Simulation summary

Mg7CuO8 in R-3m was studied in mBEEF, where its net spin moment equals 0.1 μB/atom.

Pd₂Fe₇ in #164 (using the Fe₇Co₂ cell parameters) was studied in DFT-PBEsol, where its net spin moment equals 2.0 μB/atom.

Within DFT-PBEsol, Ru6CoNi3 in P4mm (remark: doubtful) is found to have a net spin moment of 0.1 μB/atom.

Within DFT-HSE06, CdLa2MnO6 in R-3 (on the lattice of MgLa2MnO6) is found to have a net spin moment of 0.3 μB/atom.

Within OFR2, Ni₄CoFe₃ in #123 is found to have a net spin moment of 1.5 μB/atom.

Within rev-vdW-DF2, V2Se3Te in P-6m2 is found to have a net spin moment of 0.3 μB/atom.

Within r²SCAN-L, FeMn₄ in #87 is found to have a net spin moment of 1.3 μB/atom.

Within DFT-r2SCAN, TiAl₂MnO₆ in #146 (+1% (0001) biaxial strain, out-of-plane dimension fixed) (remark: not the ground state) is found to have a net spin moment of 0.5 μB/atom.

Within PBEsol+U+SOC, CuEu₂H₆ in #164 is found to have a net spin moment of 1.5 μB/atom.

Ag₂Cr in #139 was studied in BLYP, where its net spin moment equals 0.0 μB/atom.

Cu2CrGaO4 in P-3m1 (spins 120° spiral) was studied in DFT (LDA), where its net spin moment equals 0.0 μB/atom.

Within DFT (LDA), InRhU in #189 is found to have a net spin moment of 0.6 μB/atom.

Pt₂FeGe in #225 was studied in DFT-PBEsol, where its net spin moment equals 0.8 μB/atom.

antifluorite K2ReCl6 in Fm-3m was studied in PBEsol0 (remark: not the ground state), where its net spin moment equals 0.3 μB/atom.

RhCs₃O₄ in #139 was studied in DFT-PBEsol, where its net spin moment equals 0.2 μB/atom.

Within HSE12s, W2VSnS8 in Imm2 (-2.25% biaxial strain in the (010) plane, other dimensions held) is found to have a net spin moment of 0.1 μB/atom.

Within DFT-r2SCAN, VMgN₂ in #166 (ferromagnetic (0001) planes stacked antiferromagnetically) is found to have a net spin moment of 0.0 μB/atom.

Ga₆Cr₆Mn in #71 was studied in PBEsol+SOC, where its net spin moment equals 0.3 μB/atom.

AlFe₇ in #225 was studied in PBEsol+SOC (remark: doubtful: the result may owe much to the strain of another method's geometry), where its net spin moment equals 1.9 μB/atom.

SnNiIr₂ in #123 (using the Co₂NiSn cell parameters) was studied in DFT-PBEsol, where its net spin moment equals 0.0 μB/atom.

CrMn2Pt in Fm-3m was studied in DFT-HSE06, where its net spin moment equals 3.2 μB/atom.

Mn₄Sr₂Si₃Ge in #38 was studied in DFT-HSE06, where its net spin moment equals 1.4 μB/atom.

PuF₃ in #194 (+2.4% strain along the [112̄0] axis, no transverse cell relaxation) was studied in DFT-r2SCAN, where its net spin moment equals 1.2 μB/atom.

Within DFT-r2SCAN, rutile CuF₂ in #136 (remark: not the ground state) is found to have a net spin moment of 0.0 μB/atom.